Relaxed structures from a DFT study of one P atom on free-standing pristine monolayer 1H-MoS2

They can include metastable forms, forms that only their symmetry keeps from distorting, and reference structures, such as a clean host or a free molecule. Many lattices were held, and may come from another functional. Learned potentials proposed many of the starting structures, and made any amorphous part.

A sheet (27 Mo, 1 P and 54 S atoms, net moment 1 μB), relaxed in r2SCAN+rVV10:
82
Lattice="14.2902 8.2505 0 -14.2902 8.2505 0 0 0 17" pbc="T T F"
S 1.591 0.918 5.95
S -6.355 3.668 5.95
S -3.18 3.683 5.935
S 9.509 9.161 5.939
S -3.187 14.658 5.942
S 0.008 14.658 5.937
S -1.582 0.918 5.974
S 0.003 3.67 5.952
S 3.174 3.666 5.957
S 6.349 3.667 5.953
S -11.117 6.418 5.955
S -7.942 6.418 5.952
S -4.767 6.421 5.951
S -1.588 6.416 5.955
S 1.587 6.418 5.955
S 4.761 6.416 5.954
S 7.937 6.416 5.953
S -9.527 9.167 5.954
S -6.354 9.167 5.953
S -3.177 9.166 5.952
S -0.001 9.164 5.953
S 3.173 9.165 5.954
S 6.344 9.166 5.951
S -4.768 11.913 5.951
S -1.589 11.915 5.951
S 1.588 11.913 5.952
S 4.76 11.917 5.952
Mo 0.023 1.844 7.52
Mo -3.204 1.857 7.485
Mo -4.764 4.586 7.508
Mo -1.592 4.578 7.511
Mo 1.586 4.588 7.515
Mo 4.763 4.584 7.514
Mo 7.937 4.582 7.512
Mo -9.528 7.334 7.513
Mo -6.355 7.334 7.512
Mo -3.179 7.333 7.512
Mo -0.001 7.333 7.514
Mo 3.174 7.333 7.515
Mo 6.349 7.333 7.513
Mo 9.527 7.335 7.508
Mo -11.114 10.08 7.514
Mo -7.94 10.084 7.513
Mo -4.765 10.082 7.512
Mo -1.589 10.082 7.511
Mo 1.585 10.081 7.513
Mo 4.76 10.084 7.512
Mo 7.933 10.082 7.507
Mo -3.18 12.83 7.508
Mo 0.002 12.834 7.509
Mo 3.174 12.833 7.512
Mo 6.348 12.834 7.511
Mo -1.579 15.551 7.494
Mo 1.58 15.585 7.511
S -3.182 3.661 9.068
S 0.002 3.674 9.078
S 3.176 3.667 9.074
S 6.351 3.667 9.073
S -7.941 6.415 9.072
S -4.766 6.416 9.07
S -1.591 6.414 9.071
S 1.587 6.42 9.075
S 4.763 6.417 9.074
S 7.941 6.419 9.07
S -12.696 9.165 9.078
S -9.525 9.166 9.074
S -6.352 9.166 9.072
S -3.177 9.166 9.071
S -0.003 9.166 9.073
S 3.174 9.167 9.073
S 6.348 9.168 9.071
S 9.525 9.175 9.064
S 12.688 9.162 9.068
S -4.766 11.915 9.071
S -1.589 11.915 9.068
S 1.586 11.916 9.071
S 4.762 11.918 9.072
S 7.936 11.917 9.068
S -3.173 14.661 9.066
S -0.005 14.665 9.071
S 3.17 14.668 9.071
P -1.514 0.942 11.065

A sheet (27 Mo, 1 P and 54 S atoms, net moment 1 μB), relaxed in r2SCAN+rVV10:
82
Lattice="14.2902 8.2505 0 -14.2902 8.2505 0 0 0 17" pbc="T T F"
S -3.187 3.66 6.129
S -0.001 3.687 6.091
S 3.185 3.66 6.13
S 6.352 3.667 6.142
S -11.111 6.418 6.133
S -7.951 6.425 6.144
S -4.778 6.417 6.129
S -1.597 6.424 6.11
S 1.594 6.424 6.111
S 4.776 6.417 6.131
S 7.949 6.425 6.145
S 11.109 6.419 6.134
S -6.364 9.17 6.139
S -3.19 9.168 6.118
S -0.001 9.168 6.107
S 3.187 9.168 6.118
S 6.362 9.17 6.139
S -4.772 11.919 6.132
S -1.6 11.913 6.112
S 1.597 11.913 6.112
S 4.769 11.919 6.131
S 7.935 11.917 6.141
S -0.002 14.654 6.109
S -12.697 9.162 6.155
S -9.538 9.179 6.152
S 9.535 9.178 6.152
S 12.695 9.162 6.154
Mo -3.177 1.848 7.708
Mo 3.175 1.85 7.71
Mo -0.002 1.871 7.662
Mo -7.942 4.586 7.698
Mo -4.767 4.59 7.694
Mo -1.591 4.592 7.667
Mo 1.588 4.592 7.668
Mo 4.764 4.589 7.696
Mo 7.94 4.586 7.699
Mo -9.539 7.341 7.708
Mo -6.358 7.337 7.697
Mo -3.182 7.337 7.677
Mo -0.001 7.338 7.666
Mo 3.179 7.337 7.678
Mo 6.355 7.337 7.698
Mo 9.536 7.341 7.709
Mo -7.944 10.087 7.707
Mo -4.768 10.085 7.689
Mo -1.592 10.079 7.67
Mo 1.589 10.078 7.67
Mo 4.766 10.085 7.69
Mo 7.941 10.087 7.707
Mo -3.178 12.831 7.687
Mo -0.001 12.814 7.667
Mo 3.176 12.831 7.686
Mo 1.562 15.55 7.684
Mo -1.564 15.552 7.687
S -0.001 3.694 9.216
S -4.762 6.425 9.249
S -1.587 6.423 9.229
S 1.584 6.423 9.23
S -3.173 9.166 9.239
S -0.001 9.165 9.228
S 3.171 9.166 9.239
S -1.587 11.903 9.235
S 1.585 11.903 9.234
S -0.001 14.618 9.24
S -1.481 0.882 9.337
S 1.482 0.881 9.331
S -6.353 3.675 9.26
S -3.171 3.689 9.254
S 3.168 3.69 9.255
S 6.35 3.675 9.261
S -7.945 6.42 9.26
S 4.759 6.426 9.25
S 7.942 6.42 9.261
S -9.534 9.172 9.271
S -6.349 9.169 9.258
S 6.347 9.169 9.258
S 9.532 9.172 9.271
S -4.761 11.915 9.252
S 4.759 11.915 9.252
S -3.163 14.66 9.253
S 3.16 14.659 9.252
P 0.012 0.832 10.909

A sheet (27 Mo, 1 P and 54 S atoms, net moment 3 μB), relaxed in r2SCAN+rVV10:
82
Lattice="14.2902 8.2505 0 -14.2902 8.2505 0 0 0 17" pbc="T T F"
S -1.588 0.916 5.461
S 1.586 0.915 5.462
S -6.354 3.668 5.463
S -3.178 3.668 5.461
S -0.001 3.666 5.463
S 3.176 3.668 5.46
S 6.351 3.667 5.462
S -11.117 6.417 5.465
S -7.941 6.416 5.464
S -4.765 6.417 5.463
S -1.588 6.417 5.463
S 1.587 6.417 5.463
S 4.763 6.418 5.462
S 7.938 6.417 5.462
S 11.115 6.417 5.462
S -9.526 9.166 5.461
S -6.352 9.166 5.462
S -3.177 9.166 5.462
S 0 9.166 5.463
S 3.175 9.167 5.463
S 6.349 9.168 5.462
S 9.524 9.167 5.46
S -4.764 11.917 5.462
S -1.589 11.916 5.46
S 1.588 11.916 5.462
S 4.763 11.918 5.464
S 0 14.668 5.462
Mo -3.178 1.834 7.017
Mo -0.001 1.832 7.023
Mo 3.176 1.834 7.018
Mo -7.94 4.584 7.024
Mo -4.765 4.584 7.022
Mo -1.589 4.583 7.021
Mo 1.588 4.583 7.021
Mo 4.763 4.584 7.021
Mo 7.939 4.584 7.021
Mo -12.704 7.334 7.024
Mo -9.528 7.334 7.023
Mo -6.352 7.334 7.023
Mo -3.177 7.333 7.022
Mo -0.001 7.333 7.022
Mo 3.175 7.334 7.022
Mo 6.351 7.334 7.021
Mo 9.526 7.334 7.02
Mo 12.702 7.333 7.022
Mo -7.939 10.084 7.021
Mo -4.764 10.084 7.022
Mo -1.589 10.083 7.021
Mo 1.587 10.083 7.022
Mo 4.762 10.084 7.023
Mo 7.937 10.084 7.021
Mo -3.176 12.834 7.021
Mo -0.001 12.832 7.018
Mo 3.174 12.834 7.023
S -1.592 0.918 8.578
S 1.589 0.918 8.58
S -6.352 3.666 8.582
S -3.177 3.666 8.58
S -0.001 3.666 8.582
S 3.176 3.667 8.58
S 6.351 3.667 8.58
S -11.116 6.417 8.584
S -7.94 6.418 8.583
S -4.764 6.417 8.582
S -1.589 6.416 8.582
S 1.588 6.416 8.581
S 4.763 6.417 8.581
S 7.939 6.418 8.58
S 11.114 6.417 8.581
S -9.528 9.169 8.581
S -6.352 9.168 8.582
S -3.176 9.167 8.581
S -0.001 9.167 8.581
S 3.175 9.167 8.582
S 6.35 9.167 8.582
S 9.526 9.167 8.579
S -4.763 11.917 8.581
S -1.588 11.917 8.58
S 1.585 11.917 8.581
S 4.761 11.916 8.583
S -0.002 14.664 8.58
P -0.019 0.013 11.54

A sheet (27 Mo, 1 P and 54 S atoms, net moment 1 μB), relaxed in r2SCAN+rVV10:
82
Lattice="14.2902 8.2505 0 -14.2902 8.2505 0 0 0 17" pbc="T T F"
S -6.344 3.666 6.435
S 3.176 3.695 6.414
S 6.359 3.686 6.392
S -7.915 6.405 6.411
S -4.737 6.396 6.411
S -1.564 6.402 6.438
S 1.59 6.425 6.438
S 4.757 6.45 6.412
S 7.942 6.437 6.416
S -9.514 9.175 6.404
S -6.33 9.166 6.391
S -3.156 9.161 6.417
S 6.348 9.196 6.436
S -4.74 11.931 6.427
S 1.585 0.921 6.518
S -3.149 3.637 6.464
S 0.004 3.63 6.483
S 0.026 9.186 6.466
S 3.162 9.206 6.465
S 9.557 9.181 6.463
S -1.556 11.944 6.522
S 4.731 11.941 6.482
S -3.136 14.681 6.521
S 3.176 14.665 6.518
S 12.73 9.109 6.567
S 1.55 11.971 6.567
S 0.041 14.692 6.769
Mo -7.915 10.098 7.948
Mo 3.221 1.884 7.984
Mo -7.922 4.59 7.999
Mo -4.751 4.58 7.993
Mo -1.577 4.585 8.019
Mo 1.601 4.596 8.002
Mo 4.776 4.609 7.961
Mo 7.935 4.59 7.965
Mo -9.46 7.349 7.982
Mo -6.323 7.332 7.96
Mo -3.166 7.323 7.977
Mo 0.009 7.334 8.005
Mo 3.178 7.347 7.995
Mo 6.346 7.348 7.976
Mo 9.495 7.34 8.01
Mo -4.76 10.078 7.966
Mo -1.599 10.054 8.013
Mo 4.769 10.093 8.018
Mo 7.943 10.092 8.002
Mo -3.202 12.819 8.046
Mo -3.166 1.832 8.059
Mo 0.015 1.838 8.098
Mo 1.591 10.095 8.061
Mo 3.186 12.847 8.098
Mo 12.638 7.309 8.198
Mo -12.56 7.417 8.167
Mo -0.054 12.793 8.199
S 3.217 3.711 9.545
S 6.356 3.674 9.515
S -7.881 6.431 9.543
S -4.753 6.421 9.536
S 4.772 6.425 9.537
S 7.898 6.409 9.543
S -3.204 9.137 9.545
S -9.466 9.202 9.529
S -6.343 9.168 9.515
S 1.689 1.06 9.636
S -6.338 3.675 9.558
S -3.177 3.69 9.582
S 0.016 3.714 9.597
S -10.94 6.434 9.635
S -1.588 6.427 9.56
S 1.602 6.425 9.561
S 10.949 6.39 9.632
S -0.008 9.144 9.585
S 3.195 9.156 9.583
S 6.36 9.164 9.558
S 9.501 9.172 9.582
S -1.694 11.789 9.633
S -4.813 11.889 9.552
S 4.812 11.91 9.596
S -1.597 0.95 9.673
S 1.612 11.895 9.673
S -0.647 14.296 10.131
P 1.058 15.281 10.609

A sheet (27 Mo, 1 P and 54 S atoms, net moment 1 μB), relaxed in r2SCAN+rVV10:
82
Lattice="14.2902 8.2505 0 -14.2902 8.2505 0 0 0 17" pbc="T T F"
S -1.586 0.929 5.985
S 1.584 0.933 5.983
S -6.352 3.667 5.989
S -3.177 3.67 5.989
S -0.001 3.666 5.995
S 3.175 3.671 5.989
S 6.349 3.667 5.987
S -11.09 6.402 5.969
S -7.932 6.416 5.988
S -4.762 6.416 5.99
S -1.588 6.414 5.993
S 1.586 6.415 5.993
S 4.76 6.417 5.99
S 7.93 6.416 5.987
S 11.088 6.404 5.966
S -9.525 9.168 5.985
S -6.35 9.166 5.987
S -3.179 9.162 5.988
S -0.001 9.164 5.991
S 3.176 9.163 5.989
S 6.347 9.166 5.989
S 9.523 9.169 5.986
S -4.766 11.914 5.99
S -1.596 11.906 5.973
S 1.592 11.909 5.977
S 4.764 11.914 5.991
S -0.001 14.666 6.013
Mo -3.18 1.836 7.544
Mo 3.179 1.836 7.544
Mo -7.937 4.582 7.549
Mo -4.765 4.583 7.55
Mo 4.763 4.584 7.549
Mo 7.935 4.582 7.547
Mo -12.659 7.336 7.534
Mo -9.524 7.333 7.543
Mo -6.349 7.334 7.549
Mo 6.347 7.334 7.549
Mo 9.522 7.331 7.543
Mo 12.656 7.329 7.534
Mo -7.938 10.083 7.546
Mo -4.764 10.08 7.548
Mo -1.595 10.084 7.545
Mo 1.592 10.083 7.546
Mo 4.761 10.081 7.55
Mo 7.936 10.083 7.547
Mo -3.176 12.841 7.543
Mo -0.007 12.803 7.536
Mo 3.175 12.84 7.546
Mo 0 1.837 7.555
Mo -1.59 4.582 7.553
Mo 1.587 4.582 7.553
Mo -3.176 7.332 7.551
Mo -0.001 7.332 7.551
Mo 3.174 7.332 7.551
S -3.179 3.664 9.11
S -0.001 3.667 9.115
S 3.178 3.665 9.109
S -11.107 6.416 9.113
S -7.938 6.417 9.107
S -4.764 6.416 9.11
S -1.589 6.416 9.112
S 1.587 6.416 9.112
S 4.762 6.416 9.11
S 7.936 6.416 9.106
S 11.105 6.414 9.112
S -12.692 9.165 9.107
S -9.525 9.168 9.105
S -6.352 9.167 9.108
S -3.178 9.166 9.109
S -0.002 9.169 9.106
S 3.175 9.166 9.11
S 6.35 9.167 9.109
S 9.523 9.166 9.105
S 12.691 9.162 9.105
S -7.94 11.915 9.107
S -4.763 11.919 9.104
S -1.59 11.918 9.104
S 1.583 11.918 9.103
S 4.76 11.918 9.107
S 7.938 11.915 9.108
P 0.008 14.735 9.101
S 0.002 14.698 11.034

A sheet (27 Mo, 1 P and 54 S atoms, net moment 1 μB), relaxed in r2SCAN+rVV10:
82
Lattice="14.2902 8.2505 0 -14.2902 8.2505 0 0 0 17" pbc="T T F"
S 0.265 14.514 6.734
S -1.579 1.14 6.915
S -6.288 3.632 6.946
S 3.149 3.631 6.942
S 0.009 3.752 6.929
S -3.158 3.902 6.866
S 7.744 6.282 6.866
S -11.012 6.364 6.933
S -7.888 6.38 6.936
S 1.588 6.435 6.933
S 4.708 6.37 6.931
S -4.752 6.487 6.931
S -1.562 6.515 6.929
S -9.534 9.119 6.933
S 3.232 9.141 6.936
S 6.411 9.127 6.946
S -6.367 9.156 6.933
S -3.158 9.207 6.942
S 0.038 9.197 6.932
S -8.01 11.844 6.928
S -4.833 11.865 6.929
S 1.684 11.856 6.933
S 4.84 11.873 6.935
S -3.365 14.547 6.915
S 1.57 0.906 6.957
S 9.685 9.074 7.019
S -1.587 11.937 6.958
Mo 0.04 1.949 8.5
Mo -3.115 2.223 8.499
Mo -7.877 4.547 8.5
Mo 4.722 4.54 8.499
Mo 1.585 4.612 8.499
Mo -4.736 4.674 8.499
Mo -1.571 4.71 8.499
Mo 9.22 7.084 8.499
Mo -9.466 7.294 8.5
Mo -6.339 7.344 8.499
Mo 3.172 7.318 8.499
Mo 6.286 7.263 8.499
Mo -3.16 7.39 8.499
Mo 0.024 7.383 8.499
Mo 11.525 8.013 8.5
Mo -11.115 10.04 8.5
Mo -7.969 10.038 8.5
Mo 4.825 10.047 8.5
Mo 8.008 10.042 8.499
Mo -4.79 10.07 8.499
Mo -1.55 10.105 8.499
Mo 1.651 10.05 8.499
Mo -3.256 12.741 8.5
Mo -6.453 12.755 8.499
Mo 0.121 12.775 8.5
Mo 3.263 12.785 8.5
P -0.702 15.076 8.5
Mo 1.7 15.508 8.5
S 1.571 0.906 10.043
S 9.685 9.075 9.981
S -1.587 11.937 10.041
S -1.579 1.14 10.084
S -6.287 3.632 10.053
S 3.149 3.632 10.056
S 0.009 3.752 10.07
S -3.158 3.902 10.133
S 7.744 6.283 10.133
S -11.012 6.364 10.068
S -7.888 6.38 10.063
S 1.588 6.435 10.066
S 4.708 6.37 10.067
S -4.752 6.487 10.067
S -1.561 6.515 10.07
S -9.534 9.119 10.066
S 3.232 9.14 10.063
S 6.412 9.127 10.053
S -6.367 9.156 10.066
S -3.159 9.206 10.057
S 0.038 9.197 10.066
S -8.011 11.844 10.07
S -4.833 11.865 10.07
S 1.685 11.855 10.067
S 4.84 11.872 10.064
S -3.365 14.547 10.085
S 0.265 14.514 10.266

A sheet (27 Mo, 1 P and 54 S atoms, net moment 1 μB), relaxed in r2SCAN+rVV10:
82
Lattice="14.2902 8.2505 0 -14.2902 8.2505 0 0 0 17" pbc="T T F"
S -0.001 3.906 6.694
S 1.61 6.532 6.823
S -3.163 3.614 6.946
S 3.187 3.676 6.859
S -7.918 6.386 6.917
S -4.754 6.384 6.898
S 4.764 6.438 6.853
S 7.902 6.401 6.884
S -1.604 6.479 6.861
S -9.516 9.134 6.91
S -6.363 9.124 6.878
S -3.184 9.175 6.872
S 0.005 9.226 6.875
S 3.198 9.227 6.875
S 6.378 9.179 6.899
S -7.953 11.89 6.865
S -4.812 11.87 6.873
S -1.592 11.93 6.918
S 4.796 11.921 6.923
S 7.972 11.896 6.931
S 1.598 11.954 6.94
S -3.305 14.587 6.857
S 3.238 14.621 6.906
S -12.64 9.127 6.97
S 9.56 9.155 6.967
S 12.712 9.15 7.08
S -0.02 14.668 7.056
Mo 0.137 2.271 8.352
Mo 4.76 4.6 8.412
Mo -1.563 4.658 8.421
Mo 1.607 4.715 8.377
Mo 6.33 7.33 8.438
Mo -3.18 7.355 8.438
Mo 0.009 7.389 8.412
Mo 3.19 7.386 8.412
Mo -4.79 10.05 8.435
Mo -7.933 10.062 8.445
Mo -1.604 10.087 8.446
Mo -6.391 12.805 8.434
Mo 3.22 1.859 8.459
Mo -7.904 4.566 8.488
Mo -4.733 4.572 8.485
Mo -9.489 7.298 8.496
Mo -6.332 7.31 8.459
Mo 9.46 7.27 8.486
Mo 1.605 10.103 8.456
Mo 4.788 10.085 8.461
Mo 7.948 10.063 8.491
Mo -3.261 12.771 8.462
Mo -0.01 12.796 8.518
Mo 3.227 12.823 8.51
Mo -12.481 7.206 8.588
Mo 11.115 10.063 8.562
Mo -1.908 15.364 8.574
P -0.114 0.147 9.015
S -6.317 3.651 10.048
S -3.119 3.694 10.039
S 3.169 3.739 9.963
S 6.318 3.657 9.989
S 0.044 3.886 10.02
S -7.883 6.399 10.044
S -4.735 6.419 10.022
S 4.742 6.424 9.981
S 7.854 6.372 10.015
S -1.577 6.478 9.983
S 1.608 6.5 9.969
S -6.354 9.143 10.011
S 6.348 9.141 10.025
S -9.498 9.173 10.023
S -3.191 9.168 10.003
S 0 9.184 9.998
S 3.191 9.177 10.007
S -4.841 11.848 10.007
S -1.64 11.876 10.03
S 4.813 11.882 10.049
S 1.673 1.015 10.12
S 9.49 9.119 10.066
S 1.611 11.889 10.051
S -3.408 14.483 10.135
S -10.962 6.338 10.161
S -0.027 14.546 10.157
S 12.507 8.93 10.306

A sheet (27 Mo, 1 P and 54 S atoms, net moment 3 μB), relaxed in r2SCAN+rVV10:
82
Lattice="14.2902 8.2505 0 -14.2902 8.2505 0 0 0 17" pbc="T T F"
S -1.586 0.915 5.454
S 1.586 0.915 5.455
S -6.352 3.667 5.451
S -3.175 3.667 5.451
S 0 3.663 5.455
S 3.175 3.667 5.452
S 6.352 3.667 5.452
S -11.117 6.417 5.455
S -7.94 6.416 5.452
S -4.763 6.417 5.451
S -1.587 6.416 5.453
S 1.587 6.416 5.454
S 4.763 6.417 5.452
S 7.94 6.417 5.453
S 11.117 6.417 5.455
S -9.527 9.166 5.452
S -6.351 9.167 5.451
S -3.175 9.167 5.452
S 0 9.165 5.453
S 3.175 9.166 5.452
S 6.351 9.167 5.451
S 9.526 9.166 5.451
S -4.762 11.918 5.453
S -1.588 11.917 5.453
S 1.588 11.916 5.453
S 4.763 11.917 5.453
S 0 14.668 5.455
Mo -3.177 1.833 7.009
Mo 0 1.832 7.017
Mo 3.176 1.833 7.011
Mo -7.939 4.583 7.012
Mo -4.764 4.583 7.011
Mo -1.588 4.582 7.013
Mo 1.588 4.582 7.013
Mo 4.764 4.583 7.012
Mo 7.94 4.584 7.013
Mo -12.703 7.333 7.016
Mo -9.527 7.333 7.012
Mo -6.351 7.333 7.011
Mo -3.176 7.333 7.011
Mo 0 7.332 7.013
Mo 3.176 7.333 7.012
Mo 6.352 7.334 7.011
Mo 9.528 7.334 7.013
Mo 12.703 7.333 7.016
Mo -7.938 10.084 7.011
Mo -4.763 10.083 7.011
Mo -1.588 10.083 7.012
Mo 1.588 10.082 7.012
Mo 4.763 10.083 7.011
Mo 7.939 10.083 7.011
Mo -3.175 12.834 7.013
Mo 0 12.832 7.011
Mo 3.175 12.833 7.013
S -1.591 0.918 8.572
S 1.59 0.917 8.575
S -6.351 3.666 8.57
S -3.177 3.666 8.571
S -0.001 3.667 8.575
S 3.177 3.666 8.572
S 6.351 3.666 8.571
S -11.114 6.416 8.574
S -7.938 6.417 8.571
S -4.764 6.416 8.57
S -1.589 6.416 8.572
S 1.589 6.416 8.572
S 4.764 6.417 8.571
S 7.939 6.418 8.572
S 11.114 6.417 8.575
S -9.526 9.167 8.571
S -6.351 9.167 8.57
S -3.176 9.166 8.571
S 0 9.166 8.572
S 3.176 9.166 8.571
S 6.352 9.167 8.571
S 9.526 9.168 8.571
S -4.763 11.916 8.572
S -1.588 11.916 8.572
S 1.588 11.916 8.572
S 4.764 11.916 8.572
S 0.001 14.664 8.573
P 14.166 8.306 11.549

A sheet (27 Mo, 1 P and 54 S atoms, net moment 1 μB), relaxed in r2SCAN+rVV10:
82
Lattice="14.2902 8.2505 0 -14.2902 8.2505 0 0 0 17" pbc="T T F"
S -6.33 3.654 6.426
S -11.106 6.412 6.422
S -7.917 6.415 6.399
S -4.735 6.414 6.429
S 4.785 6.404 6.439
S 0.004 9.132 6.436
S 3.182 9.131 6.414
S 6.367 9.143 6.429
S -9.499 9.17 6.412
S -6.318 9.179 6.414
S -3.153 9.153 6.439
S -7.908 11.931 6.436
S 1.6 11.891 6.411
S 4.776 11.899 6.399
S 3.175 3.668 6.455
S -1.571 6.357 6.489
S 1.588 6.376 6.462
S 7.998 6.432 6.488
S -12.702 9.157 6.496
S -4.729 11.937 6.46
S -1.589 11.916 6.454
S 0.008 14.672 6.496
S -3.15 3.616 6.564
S -0.01 3.609 6.553
S 11.16 6.454 6.551
S 9.584 9.172 6.563
S -1.608 0.928 6.741
Mo -7.934 4.58 7.962
Mo -4.784 4.611 8.013
Mo 1.603 4.566 8.048
Mo 4.785 4.576 8
Mo -12.651 7.304 8.035
Mo -9.497 7.325 7.964
Mo -6.337 7.341 7.968
Mo -3.161 7.329 8.01
Mo 0.016 7.316 8.02
Mo 3.19 7.314 7.996
Mo 6.362 7.323 8.009
Mo -11.06 10.073 7.996
Mo -7.908 10.082 7.976
Mo -4.74 10.081 7.995
Mo -1.57 10.068 8
Mo 1.605 10.057 7.976
Mo 4.763 10.067 7.968
Mo 7.905 10.088 8.013
Mo -6.329 12.829 8.019
Mo -3.153 12.829 8.046
Mo 0.037 12.79 7.996
Mo 3.199 12.812 7.964
Mo -1.58 4.571 8.108
Mo 9.541 7.333 8.107
Mo 0.089 1.779 8.151
Mo -3.25 1.876 8.245
Mo -1.495 15.534 8.152
S -11.043 6.376 9.547
S -7.921 6.412 9.521
S -9.47 9.146 9.539
S -6.335 9.162 9.539
S 3.188 9.155 9.539
S 1.635 11.877 9.538
S 4.776 11.904 9.521
S -6.39 3.689 9.556
S 3.222 3.653 9.574
S -1.574 6.448 9.605
S 1.614 6.417 9.581
S 4.773 6.405 9.562
S 7.919 6.39 9.604
S -4.78 6.453 9.557
S -12.53 9.124 9.629
S -3.16 9.165 9.561
S 0.025 9.161 9.557
S 6.311 9.163 9.556
S -7.922 11.898 9.557
S -4.751 11.895 9.58
S -1.553 11.883 9.573
S 0.124 14.538 9.629
S 0.039 3.66 9.654
S -3.256 3.819 9.653
S 9.353 9.16 9.651
S -3.15 14.636 9.653
P -0.742 0.431 10.206
S 11.859 9.652 10.601
